{"compound": "CrPO4 (chromium(III) phosphate)", "space_group": "C2/m, #12", "method": "r2SCAN", "shear modulus [GPa]": 91, "Young's modulus [GPa]": 235}
{"compound": "CuHfInIr2Sn2Ta2", "space_group": "Imm2, #44", "method": "r2SCAN", "computed least direct gap [eV]": 1.21}
{"compound": "Hf5Mg6N12Sc", "space_group": "F222, #22", "method": "r2SCAN", "magnetic moment [μB per atom]": 0.00}
{"compound": "Al3ClS4", "space_group": "C2, #5", "system": "Be_Al", "method": "the study of a defect (r2SCAN, against HSE06's band edges)", "dopant's formation energy in mid-gap [eV]": 0.55}
{"compound": "CsPa3O2N4", "space_group": "C2/c", "method": "r2SCAN+rVV10", "magnetic moment [μB per atom]": 0.00}
{"compound": "K3Po3Sn", "space_group": "P21/c, #14", "system": "H_i", "method": "the study of a defect (r2SCAN+rVV10, against HSE06's band edges)", "defect's formation energy in mid-gap, under the growth that favours it [eV]": 1.61, "formation energy of interstitial H⁺ at the valence-band top [eV]": 0.87}
{"compound": "BiNaTe2", "space_group": "Fd-3m, #227", "system": "(100) surface plane", "method": "r2SCAN+rVV10", "surface energy [J/m²]": 0.34}
{"compound": "LiAgGa2O4", "space_group": "Pc", "system": "(011) surface", "method": "r2SCAN", "remark": "may be polar", "surface energy [J/m²]": 1.11}